Computed values

Task: estimate the PBEsol, Reuss's bound at 300 K result for FeNbSb (#216).
Answer: Reuss bulk modulus at 300 K by PBEsol 178 GPa

Q: What does DFT-HSE06 give for Ga3SbTe2 (#156)?
A: The computed band gap is 0.66 eV.